{"formula": "reaction Ru(Me-amd)* + H* → Ru* + HMe-amd* on Ru(10-15)", "case": "HMe-amd: N,N'-dimethylacetamidine, Me-amd: N,N'-dimethylacetamidinate", "xc": "RPBE//rev-vdW-DF2", "remark": "this method puts whole depositions too far uphill", "ΔEr (each adsorbed species calculated separately) [eV]": 0.45}